Simulation summary

## Br atom elimination from CoOBr$_2$ upon gas-phase electron capture to leave the CoOBr⁻ anion
PBE0-D3(BJ)//ωB97X-D3(BJ) results
remark: not checked against measurements
thermodynamic energy threshold E$_{thr}$ at 0 K: -1.40 eV

## NiPr$_2$⁺ (rearranged structure) + AlCl⁻ ion-pair channel of electron collisions with AlCl(NiPr$_2$) in the gas phase
PBE0-D3(BJ)//ωB97X-D3(BJ) results
remark: not checked against measurements
thermodynamic energy threshold E$_{thr}$ at 0 K: 6.76 eV

## gas-phase ion-pair dissociation e⁻ + WOBr2 → WBr2⁺ + O⁻ + e⁻
CCSD(T)//ωB97X-D3(BJ) results
remark: not checked against measurements; some of this molecule's thresholds have a large triples correction; a ground state's spin is unsure
thermodynamic energy threshold E$_{thr}$ at 0 K: 14.15 eV

## reaction GeF$_3$(OH)(g) + e⁻ → GeF$_3$⁺(g) + OH⁻(g) + e⁻
PBE0-D3(BJ)//ωB97X-D3(BJ) results
remark: not checked against measurements
thermodynamic energy threshold E$_{thr}$ at 0 K: 12.81 eV

## the gas-phase dissociative electron attachment e⁻ + Ir(allyl)(CO)2 → Ir(allyl)(CO)⁻ + CO
ωB97M-V//ωB97X-D3(BJ) results
remark: not checked against measurements
thermodynamic energy threshold E$_{thr}$ at 0 K: 1.29 eV

## the gas-phase dissociative ionization e⁻ + CHF2I → CHF2⁺ + I + 2 e⁻
ωB97M-V//ωB97X-D3(BJ) results
thermodynamic energy threshold E$_{thr}$ at 0 K: 10.78 eV

## dissociative electron ionisation of an isolated BCl(OH$_2$) molecule giving neutral B(OH$_2$), Cl⁺ and 2 outgoing electrons
ωB97M-V//ωB97X-D3(BJ) results
remark: not checked against measurements
thermodynamic energy threshold E$_{thr}$ at 0 K: 18.20 eV

## Cl atom elimination from MoOCl upon gas-phase electron capture to leave the MoO⁻ anion
B2GP-PLYP-D3(BJ)//ωB97X-D3(BJ) results
remark: not checked against measurements; a ground state's spin is unsure
thermodynamic energy threshold E$_{thr}$ at 0 K: 3.74 eV

## gas-phase Nb(NH$_2$)$_4$⁺ production via e⁻ + Nb(NH$_2$)$_5$ → Nb(NH$_2$)$_4$⁺ + NH$_2$ + 2e⁻
ωB97M-V//ωB97X-D3(BJ) results
remark: not checked against measurements
thermodynamic energy threshold E$_{thr}$ at 0 K: 8.40 eV

## gas-phase DEA reaction e⁻ + SiF → Si⁻ + F
r2SCAN-D4//ωB97X-D3(BJ) results
remark: not checked against measurements
thermodynamic energy threshold E$_{thr}$ at 0 K: 4.52 eV

## the gas-phase dissociative ionization e⁻ + Mo(C2H4)(CO)5 → Mo(CO)5⁺ + C2H4 + 2 e⁻
ωB97M-V//ωB97X-D3(BJ) results
remark: not checked against measurements; far from the other functionals
thermodynamic energy threshold E$_{thr}$ at 0 K: 9.04 eV

## the gas-phase dissociative electron attachment e⁻ + SiH2(iBu) → SiH(iBu)⁻ + H
CCSD(T)//ωB97X-D3(BJ) results
remark: not checked against measurements
thermodynamic energy threshold E$_{thr}$ at 0 K: 2.04 eV

## the gas-phase dissociative electron attachment e⁻ + Te(tBu)2 → Te(tBu) + tBu⁻
B2GP-PLYP-D3(BJ)//ωB97X-D3(BJ) results
remark: not checked against measurements
thermodynamic energy threshold E$_{thr}$ at 0 K: 2.07 eV

## the gas-phase dissociative ionization e⁻ + VOBr3 → VOBr2 + Br⁺ + 2 e⁻
PBE0-D3(BJ)//ωB97X-D3(BJ) results
remark: not checked against measurements
thermodynamic energy threshold E$_{thr}$ at 0 K: 14.36 eV

## dissociative electron ionisation of an isolated MoO$_2$(NH$_2$)$_2$ molecule giving neutral MoO(NH$_2$)$_2$, O⁺ and 2 outgoing electrons
r2SCAN-D4//ωB97X-D3(BJ) results
remark: not checked against measurements; a ground state's spin is unsure
thermodynamic energy threshold E$_{thr}$ at 0 K: 20.81 eV

## gas-phase electron-impact dissociative ionization e + AlCl2(SH) → AlCl2⁺ + SH + 2e
B2GP-PLYP-D3(BJ)//ωB97X-D3(BJ) results
remark: not checked against measurements
thermodynamic energy threshold E$_{thr}$ at 0 K: 11.74 eV

## reaction SiH$_2$FI(g) + e⁻ → SiHFI⁺(g) + H(g) + 2e⁻
PBE0-D3(BJ)//ωB97X-D3(BJ) results
remark: not checked against measurements
thermodynamic energy threshold E$_{thr}$ at 0 K: 11.49 eV

## the gas-phase dissociative ionization e⁻ + Ga(C5Me5)Me → GaMe + C5Me5⁺ + 2 e⁻
PBE0-D3(BJ)//ωB97X-D3(BJ) results
remark: not checked against measurements
thermodynamic energy threshold E$_{thr}$ at 0 K: 7.80 eV

## gas-phase dissociative electron attachment e⁻ + As(iPr)Cl2 → As(iPr)Cl + Cl⁻
PBE0-D3(BJ)//ωB97X-D3(BJ) results
remark: not checked against measurements
thermodynamic energy threshold E$_{thr}$ at 0 K: -0.18 eV

## gas-phase dissociative electron attachment e⁻ + RhCp(C2H4)2 → RhCp(C2H4)⁻ + C2H4
r2SCAN-D4//ωB97X-D3(BJ) results
remark: not checked against measurements
thermodynamic energy threshold E$_{thr}$ at 0 K: 0.77 eV

## gas-phase dissociative electron attachment e⁻ + VO(OiPr)2 → VO(OiPr) + OiPr⁻
B2GP-PLYP-D3(BJ)//ωB97X-D3(BJ) results
remark: not checked against measurements
thermodynamic energy threshold E$_{thr}$ at 0 K: 2.91 eV

## gas-phase dissociative ionization e⁻ + Bi(OtBu)3 → Bi(OtBu)2 + OtBu⁺ (rearranged) + 2 e⁻
B2GP-PLYP-D3(BJ)//ωB97X-D3(BJ) results
remark: not checked against measurements
thermodynamic energy threshold E$_{thr}$ at 0 K: 8.75 eV

## gas-phase dissociative ionization e⁻ + Cu(thd) → Cu⁺ + thd + 2 e⁻, thd: 2,2,6,6-tetramethyl-3,5-heptanedionato
r2SCAN-D4//ωB97X-D3(BJ) results
remark: not checked against measurements
thermodynamic energy threshold E$_{thr}$ at 0 K: 11.78 eV

## the gas-phase ion-pair formation e⁻ + Mo(NtBu)Cl2 → Mo(NtBu)Cl⁺ + Cl⁻ + e⁻
ωB97M-V//ωB97X-D3(BJ) results
remark: not checked against measurements
thermodynamic energy threshold E$_{thr}$ at 0 K: 7.98 eV

## gas-phase negative ion formation via e⁻ + Ir(O)H → IrO + H⁻
ωB97M-V//ωB97X-D3(BJ) results
remark: not checked against measurements; a ground state's spin is unsure
thermodynamic energy threshold E$_{thr}$ at 0 K: 2.21 eV

## the gas-phase dissociative ionization e⁻ + Zr(NCO)4 → Zr(NCO)3 + NCO⁺ + 2 e⁻
ωB97M-V//ωB97X-D3(BJ) results
remark: not checked against measurements
thermodynamic energy threshold E$_{thr}$ at 0 K: 16.77 eV

## the gas-phase dissociative electron attachment e⁻ + IrClBr3 → IrBr3⁻ + Cl
ωB97M-V//ωB97X-D3(BJ) results
remark: not checked against measurements; a ground state's spin is unsure
thermodynamic energy threshold E$_{thr}$ at 0 K: -1.35 eV

## gas-phase dissociative electron attachment e⁻ + TiCl2(OEt) → TiCl(OEt)⁻ + Cl
B2GP-PLYP-D3(BJ)//ωB97X-D3(BJ) results
remark: not checked against measurements; spin-contaminated
thermodynamic energy threshold E$_{thr}$ at 0 K: 3.98 eV

## reaction SnClBr$_2$(g) + e⁻ → SnBr$_2$⁺(g) + Cl(g) + 2e⁻
r2SCAN-D4//ωB97X-D3(BJ) results
remark: not checked against measurements
thermodynamic energy threshold E$_{thr}$ at 0 K: 11.47 eV

## gas-phase dissociative electron attachment e⁻ + Ti(OtBu)2 → Ti(OtBu) + OtBu⁻
r2SCAN-D4//ωB97X-D3(BJ) results
remark: not checked against measurements; a ground state's spin is unsure
thermodynamic energy threshold E$_{thr}$ at 0 K: 3.50 eV

## reaction ZrCl$_2$(NH$_2$)(g) + e⁻ → ZrCl$_2$(g) + NH$_2$⁺(g) + 2e⁻
PBE0-D3(BJ)//ωB97X-D3(BJ) results
remark: not checked against measurements
thermodynamic energy threshold E$_{thr}$ at 0 K: 15.55 eV

## ion-pair production in the gas phase (e + CClBr$_3$ → CBr$_3$⁺ + Cl⁻ + e)
PBE0-D3(BJ)//ωB97X-D3(BJ) results
remark: not checked against measurements
thermodynamic energy threshold E$_{thr}$ at 0 K: 7.11 eV